Simulation summary

Formula  Space group  System  Theory  Remark  E_vac − E_VBM [eV]
SrLi4CTe  R3m  (11-20) surface, 8.5 Å film  HSE06  doubtful: the cells may differ in a second way, such as a distortion that only some of them made, so their differences needn't come from the stated change  2.97